- 3R-WSe2 (R3m), W vacancy: r²SCAN+rVV10 with HSE06 band edges (remark: further charges may be stable) zero-phonon energy for hole capture at a centre of charge -2 0.89 eV, relaxation energy for hole capture in charge state -2 0.07 eV, photoluminescence peak energy for radiative recombination of a valence-band hole with the defect in charge state -2 0.82 eV, emission linewidth at 300 K for hole capture by the -2 charge state 0.14 eV
- Ca1 O6 Sr1 Ti2(210) slab (No. 26), terminated by O over O and O: DFT-r2SCAN mean of the two principal surface stresses (tension positive) 0.9 N/m
- Cs2Mn3Te4 (Ibam), (011) surface, ending in Mn over Te, from the bulk band edges: r²SCAN+rVV10 ionization potential 5.37 eV
- In1 La1 Pt2(0001) slab (No. 194), terminated by La over Pt and, on the other side, terminated by Pt over In: DFT-r2SCAN γ$_{avg}$ 1.16 J/m^2, average tensile surface stress (τ$_{11}$ + τ$_{22}$)/2 0.4 N/m